vacant O site near the interface of orthorhombic-phase Hf0.5Zr0.5O2(100) on amorphous SiO2, 0.3 Å into the orthorhombic Hf0.5Zr0.5O2 from interface 2, at a site bonded to 1 Hf + 1 Si + 1 Zr by HISS (remark: one site in one model; the defect moves or rebonds away from this site; the same calculation in HSE06 missed its lab check) -> E(+2/0) − E_v, orthorhombic Hf0.5Zr0.5O2 4.52 eV